amorphous InGaZnO$_{4}$ quenched at 3 K/ps, Zn atom (bonded to 4 O; 3.78 Å from the defect) at an O vacancy holding one H (charge -1; as H on metal; the missing O was bonded to 2 In and 1 Ga; nearest metals Ga at 1.5 Å, In at 1.8 Å, In at 2.3 Å, Zn at 3.1 Å and Zn at 3.2 Å) by LAK on r²SCAN geometries (remark: such values missed their lab check; a learned potential made the glass; it may ionize in a larger cell; metals trap two of the electrons, and in HSE06 such forms are almost never as stable as charge +1) → ⁶⁷Zn quadrupole coupling C_Q (eQV_zz/h) -11.7 MHz